First-principles data

bare Cu(111), reaction 2 PC6H6O3* → PC6H6O2* + PC6H5O3* + HO* at a full inhibitor layer of phenylphosphonic acid (bound by PhPO3H2 → PC6H6O3* + ½ H2; 4.7 per nm²), 1.48 nm² cell by transition-state theory on rev-vdW-DF2//r2SCAN+rVV10 (remark: r2SCAN+rVV10 missed its lab check on layers' densities and losses; faster ways of decomposing weren't searched; other bonds change too; the product can fall back, so it assumes a further step that takes 1 s; the products may lie far above their lowest places; with estimated vibrations) → log10(net TOF / s⁻¹) at 150 °C, without competing reactions -25.6, log10(net TOF / s⁻¹) at 250 °C, without competing reactions -20.7, log10(net TOF / s⁻¹) at 350 °C, without competing reactions -17.3, log10(net TOF / s⁻¹) at 450 °C, without competing reactions -14.9
fluorine-functionalized amorphous HfO2 at a coverage of 6.7 F/nm², reaction MoO2Cl2 → MoO2Cl* + Cl* at a full inhibitor layer of (dimethylamino)trimethylsilane (bound by SiMe3(NMe2) + F* → C2H6N* + SiC3H9F; 2.5 per nm²), 1.19 nm² cell, gas at 10 Pa by transition-state theory on optB88-vdW//r2SCAN+rVV10 (remark: not checked against measurements; from a constrained structure, not a true saddle; one patch of a glass that a learned potential made; the product can fall back, so it assumes a further step that takes 1 s; the slab has a lower form; with estimated vibrations) → log10(net TOF / s⁻¹) at 250 °C, without competing reactions -4.0, log10(net TOF / s⁻¹) at 400 °C, without competing reactions -6.1, log10(net TOF / s⁻¹) at 550 °C, without competing reactions -7.3
amorphous Si3N4 with 4.3 NH2 and 4.3 NH per nm², reaction N-H* + Ir(MeCp)(chd) → N-Ir(MeCp)(chd·H)* (Ir(MeCp)(chd) = (1,3-cyclohexadiene)(methylcyclopentadienyl)iridium), 1.16 nm² cell, gas at 10 Pa by transition-state theory on optB88-vdW//r2SCAN+rVV10 (remark: r2SCAN+rVV10 missed its lab check on sticking probabilities; its edge-sharing tetrahedra may be unusually reactive; one patch of a glass that a learned potential made; the product can fall back, so it assumes a further step that takes 1 s; the saddle may be that of another motion; the slab has a lower form; with estimated vibrations) → log10(net TOF / s⁻¹) at 150 °C, without competing reactions -12.7, log10(net TOF / s⁻¹) at 250 °C, without competing reactions -13.0, log10(net TOF / s⁻¹) at 350 °C, without competing reactions -13.4, log10(net TOF / s⁻¹) at 450 °C, without competing reactions -13.6
bare W(110), reaction Ru(tmm)(CO)3 → C7H5O3Ru* + H* (by C-H scission; Ru(tmm)(CO)3 = tricarbonyl(trimethylenemethane)ruthenium) at a full inhibitor layer of aniline (bound by aniline → C6H6N* + ½ H2; 2.7 per nm²), 1.48 nm² cell, gas at 10 Pa by transition-state theory on r2SCAN+rVV10 (remark: not checked against measurements; an unconfirmed saddle; assumes that the H is carried off; with estimated vibrations) → log10(net TOF / s⁻¹) at 150 °C, without competing reactions -9.8, log10(net TOF / s⁻¹) at 250 °C, without competing reactions -8.5, log10(net TOF / s⁻¹) at 350 °C, without competing reactions -7.7